Computed values

Q: What does HSE06 hybrid DFT give for TiZnAl (No. 194)?
A: The elastic stiffness coefficient c44 is 95.58 GPa, the Poisson's ratio from the Hill-averaged bulk and shear moduli is 0.194, the longitudinal sound velocity v_l (polycrystalline) is 6.859 km/s, the v_t (polycrystal) is 4.225 km/s and the Debye temperature Θ_D from the average sound velocity is 557.9 K.

Q: What does DFT-LDA give for Rb2LiMnH6 (P-3m1)?
A: The elastic stiffness coefficient c44 is 5.72 GPa, the largest local spin magnetic moment μ_spin is 1.648 μB, the Poisson's ratio from the Hill-averaged bulk and shear moduli is 0.259, the longitudinal sound velocity v_l (polycrystalline) is 3.485 km/s, the v_t (polycrystal) is 1.987 km/s and the Debye temperature Θ_D from the average sound velocity is 276.2 K.

Q: What does MACE-MPA-0 (machine-learned potential) give for CeTi2B2 (No. 139)?
A: The elastic stiffness coefficient c44 is 67.97 GPa and the Poisson's ratio from the Hill-averaged bulk and shear moduli is 0.330.

Task: estimate the PET-MAD-S 1.6 (machine-learned potential) result for alpha-Ta3Ge (at the lattice parameters of Ta3Si).
Answer: elastic stiffness coefficient c44 74.68 GPa, Poisson's ratio from the Hill-averaged bulk and shear moduli 0.313, longitudinal sound velocity v_l (polycrystalline) 4.503 km/s, v_t (polycrystal) 2.349 km/s and Debye temperature Θ_D from the average sound velocity 305.7 K

Q: What does MACE-MPA-0 (machine-learned potential) give for La2PtGa10 (No. 139)?
A: The elastic stiffness coefficient c44 is 31.72 GPa, the Poisson's ratio from the Hill-averaged bulk and shear moduli is 0.314, the longitudinal sound velocity v_l (polycrystalline) is 3.934 km/s, the v_t (polycrystal) is 2.049 km/s and the Debye temperature Θ_D from the average sound velocity is 250.7 K.

Task: estimate the MACE-MPA-0 (machine-learned potential) result for Ti4InP3 (No. 194).
Answer: elastic stiffness coefficient c44 92.59 GPa, Poisson's ratio from the Hill-averaged bulk and shear moduli 0.260, longitudinal sound velocity v_l (polycrystalline) 6.199 km/s, v_t (polycrystal) 3.533 km/s and Debye temperature Θ_D from the average sound velocity 459.7 K

Q: What does PET-OMat-S (machine-learned potential) give for Mn2Fe3Ge (P63/mmc)?
A: The elastic stiffness coefficient c44 is 28.34 GPa, the Poisson's ratio from the Hill-averaged bulk and shear moduli is 0.390, the longitudinal sound velocity v_l (polycrystalline) is 5.722 km/s, the v_t (polycrystal) is 2.433 km/s and the Debye temperature Θ_D from the average sound velocity is 349.4 K.

Q: What does PET-OMat-S (machine-learned potential) give for TiRuPd2Si5 (P3m1)?
A: The elastic stiffness coefficient c44 is 40.04 GPa, the Poisson's ratio from the Hill-averaged bulk and shear moduli is 0.399, the longitudinal sound velocity v_l (polycrystalline) is 5.728 km/s, the v_t (polycrystal) is 2.347 km/s and the Debye temperature Θ_D from the average sound velocity is 313.3 K.

Task: estimate the SevenNet-l3i5 (machine-learned potential) result for ZnGeO3 (No. 155) (at the lattice parameters of NiGeO3).
Answer: elastic stiffness coefficient c44 69.01 GPa, Poisson's ratio from the Hill-averaged bulk and shear moduli 0.354, longitudinal sound velocity v_l (polycrystalline) 6.992 km/s, v_t (polycrystal) 3.321 km/s and Debye temperature Θ_D from the average sound velocity 518.6 K

Task: estimate the DFT (PBEsol) result for Ba2CoPO6 (No. 225) (at the lattice parameters of Sr2CoPO6).
Answer: elastic stiffness coefficient c44 156.9 GPa, largest local spin magnetic moment μ_spin 2.784 μB, Poisson's ratio from the Hill-averaged bulk and shear moduli 0.303, longitudinal sound velocity v_l (polycrystalline) 7.324 km/s, v_t (polycrystal) 3.891 km/s and Debye temperature Θ_D from the average sound velocity 592.1 K

Q: What does SevenNet-l3i5 (machine-learned potential) give for CaGaAsO (No. 186)?
A: The elastic stiffness coefficient c44 is 22.65 GPa, the Poisson's ratio from the Hill-averaged bulk and shear moduli is 0.295, the longitudinal sound velocity v_l (polycrystalline) is 4.543 km/s, the v_t (polycrystal) is 2.448 km/s and the Debye temperature Θ_D from the average sound velocity is 303.9 K.

Task: estimate the PET-MAD-S 1.6 (machine-learned potential) result for TaTiSi2 (No. 166).
Answer: elastic stiffness coefficient c44 113.0 GPa, Poisson's ratio from the Hill-averaged bulk and shear moduli 0.327, longitudinal sound velocity v_l (polycrystalline) 5.433 km/s, v_t (polycrystal) 2.756 km/s and Debye temperature Θ_D from the average sound velocity 361.4 K

Q: What does PET-MAD-S 1.6 (machine-learned potential) give for Al5N2PAs2 (No. 160)?
A: The elastic stiffness coefficient c44 is 48.28 GPa, the Poisson's ratio from the Hill-averaged bulk and shear moduli is 0.278, the hardness (Vickers, empirical estimate) is 7.661 GPa, the longitudinal sound velocity v_l (polycrystalline) is 6.987 km/s, the v_t (polycrystal) is 3.874 km/s and the Debye temperature Θ_D from the average sound velocity is 500.8 K.

Q: What does MACE-MPA-0 (machine-learned potential) give for Cd2Zn5Se7 (R3m)?
A: The elastic stiffness coefficient c44 is 16.89 GPa, the Poisson's ratio from the Hill-averaged bulk and shear moduli is 0.323, the longitudinal sound velocity v_l (polycrystalline) is 3.882 km/s, the v_t (polycrystal) is 1.986 km/s and the Debye temperature Θ_D from the average sound velocity is 225.1 K.

Task: estimate the DFT (PBEsol) result for L12 ScIr3 (No. 221).
Answer: elastic stiffness coefficient c44 185.6 GPa, Poisson's ratio from the Hill-averaged bulk and shear moduli 0.296, longitudinal sound velocity v_l (polycrystalline) 5.046 km/s, v_t (polycrystal) 2.717 km/s and Debye temperature Θ_D from the average sound velocity 368.0 K

Q: What does SevenNet-0 (machine-learned potential) give for Sr2Ti2P2OF2 (I4/mmm)?
A: The elastic stiffness coefficient c44 is 39.52 GPa, the Poisson's ratio from the Hill-averaged bulk and shear moduli is 0.298, the longitudinal sound velocity v_l (polycrystalline) is 5.642 km/s, the v_t (polycrystal) is 3.024 km/s and the Debye temperature Θ_D from the average sound velocity is 395.0 K.

Task: estimate the PET-MAD-S 1.6 (machine-learned potential) result for CaPt2AlGa (No. 129) (at the lattice parameters of CaPt2AlSi).
Answer: elastic stiffness coefficient c44 36.00 GPa, Poisson's ratio from the Hill-averaged bulk and shear moduli 0.402, longitudinal sound velocity v_l (polycrystalline) 3.905 km/s, v_t (polycrystal) 1.583 km/s and Debye temperature Θ_D from the average sound velocity 203.4 K

Task: estimate the MACE-MPA-0 (machine-learned potential) result for CeRuSbO (P4/nmm) (on the lattice of CeRuAsO).
Answer: elastic stiffness coefficient c44 79.68 GPa, Poisson's ratio from the Hill-averaged bulk and shear moduli 0.349, longitudinal sound velocity v_l (polycrystalline) 5.166 km/s, v_t (polycrystal) 2.490 km/s and Debye temperature Θ_D from the average sound velocity 325.2 K

Q: What does PET-OMat-S (machine-learned potential) give for TaMnPd6 (P4/mmm)?
A: The elastic stiffness coefficient c44 is 101.2 GPa, the Poisson's ratio from the Hill-averaged bulk and shear moduli is 0.293, the longitudinal sound velocity v_l (polycrystalline) is 4.815 km/s, the v_t (polycrystal) is 2.606 km/s and the Debye temperature Θ_D from the average sound velocity is 348.4 K.

Task: estimate the PET-OMat-S (machine-learned potential) result for Co4NiPd3 (R-3m).
Answer: elastic stiffness coefficient c44 71.79 GPa, Poisson's ratio from the Hill-averaged bulk and shear moduli 0.296, longitudinal sound velocity v_l (polycrystalline) 5.309 km/s, v_t (polycrystal) 2.860 km/s and Debye temperature Θ_D from the average sound velocity 406.9 K

Q: What does MACE-MPA-0 (machine-learned potential) give for Ba2Au3 (No. 166)?
A: The elastic stiffness coefficient c44 is 16.32 GPa, the Poisson's ratio from the Hill-averaged bulk and shear moduli is 0.318, the longitudinal sound velocity v_l (polycrystalline) is 2.392 km/s, the v_t (polycrystal) is 1.236 km/s and the Debye temperature Θ_D from the average sound velocity is 127.8 K.

Q: What does PET-OMat-S (machine-learned potential) give for Mg5Sn3 (No. 123)?
A: The elastic stiffness coefficient c44 is 10.66 GPa, the Poisson's ratio from the Hill-averaged bulk and shear moduli is 0.363, the longitudinal sound velocity v_l (polycrystalline) is 3.777 km/s, the v_t (polycrystal) is 1.754 km/s and the Debye temperature Θ_D from the average sound velocity is 203.7 K.

Task: estimate the MACE-MPA-0 (machine-learned potential) result for Co4Fe3Pd (No. 187).
Answer: elastic stiffness coefficient c44 40.92 GPa, Poisson's ratio from the Hill-averaged bulk and shear moduli 0.347, longitudinal sound velocity v_l (polycrystalline) 4.982 km/s, v_t (polycrystal) 2.412 km/s and Debye temperature Θ_D from the average sound velocity 352.4 K

Task: estimate the PET-OMat-S (machine-learned potential) result for FeCu3Ni3 (No. 107).
Answer: elastic stiffness coefficient c44 102.1 GPa, Poisson's ratio from the Hill-averaged bulk and shear moduli 0.320, longitudinal sound velocity v_l (polycrystalline) 5.370 km/s, v_t (polycrystal) 2.764 km/s and Debye temperature Θ_D from the average sound velocity 410.7 K

Task: estimate the MACE-MPA-0 (machine-learned potential) result for PbSbAsO6 (P312) (on the lattice of BaSbAsO6).
Answer: elastic stiffness coefficient c44 21.14 GPa, Poisson's ratio from the Hill-averaged bulk and shear moduli 0.277, longitudinal sound velocity v_l (polycrystalline) 4.464 km/s, v_t (polycrystal) 2.480 km/s and Debye temperature Θ_D from the average sound velocity 331.8 K

Task: estimate the r2SCAN meta-GGA result for Ti4IrRh3As4 (No. 215).
Answer: elastic stiffness coefficient c44 78.71 GPa, Poisson's ratio from the Hill-averaged bulk and shear moduli 0.338, longitudinal sound velocity v_l (polycrystalline) 5.639 km/s, v_t (polycrystal) 2.788 km/s and Debye temperature Θ_D from the average sound velocity 363.4 K

Q: What does optB86b-vdW give for Sc2IrCu (No. 225)?
A: The elastic stiffness coefficient c44 is 63.97 GPa, the Poisson's ratio from the Hill-averaged bulk and shear moduli is 0.338, the longitudinal sound velocity v_l (polycrystalline) is 4.798 km/s, the v_t (polycrystal) is 2.372 km/s and the Debye temperature Θ_D from the average sound velocity is 310.6 K.

Task: estimate the SevenNet-l3i5 (machine-learned potential) result for Sr4Sc2C (I41/amd).
Answer: elastic stiffness coefficient c44 16.17 GPa, Poisson's ratio from the Hill-averaged bulk and shear moduli 0.281, longitudinal sound velocity v_l (polycrystalline) 3.834 km/s, v_t (polycrystal) 2.118 km/s and Debye temperature Θ_D from the average sound velocity 214.7 K

Q: What does MACE-MPA-0 (machine-learned potential) give for ZrAg5 (No. 123)?
A: The elastic stiffness coefficient c44 is 47.35 GPa, the Poisson's ratio from the Hill-averaged bulk and shear moduli is 0.369, the longitudinal sound velocity v_l (polycrystalline) is 3.570 km/s, the v_t (polycrystal) is 1.625 km/s and the Debye temperature Θ_D from the average sound velocity is 205.2 K.

Task: estimate the PET-OMat-S (machine-learned potential) result for Ba3Te2O9 (R-3m).
Answer: elastic stiffness coefficient c44 38.17 GPa, Poisson's ratio from the Hill-averaged bulk and shear moduli 0.257, longitudinal sound velocity v_l (polycrystalline) 4.752 km/s, v_t (polycrystal) 2.719 km/s and Debye temperature Θ_D from the average sound velocity 362.9 K

Q: What does PET-OMat-S (machine-learned potential) give for TiNbN (No. 129)?
A: The elastic stiffness coefficient c44 is 90.74 GPa, the Poisson's ratio from the Hill-averaged bulk and shear moduli is 0.298, the longitudinal sound velocity v_l (polycrystalline) is 7.247 km/s, the v_t (polycrystal) is 3.889 km/s and the Debye temperature Θ_D from the average sound velocity is 550.7 K.

Q: What does PET-OMat-S (machine-learned potential) give for MnWP2 (No. 194)?
A: The elastic stiffness coefficient c44 is 176.6 GPa, the Poisson's ratio from the Hill-averaged bulk and shear moduli is 0.224, the longitudinal sound velocity v_l (polycrystalline) is 5.867 km/s, the v_t (polycrystal) is 3.500 km/s and the Debye temperature Θ_D from the average sound velocity is 482.8 K.